DFT results

Sc6 Si1 Zn23 (Fm-3m, cubic) | DFT (r2SCAN) | average volume per atom 15.5 Å3/atom